DFT results

formula  space group  case  method  remark  dissolution energy of Pt with bulk Pt and diamond as reference states [eV]
dimolybdenum carbide (Mo2C)  Pbcn  platinum incorporated on the carbon sublattice (PtC)  r2SCAN meta-GGA  not checked against measurements  5.05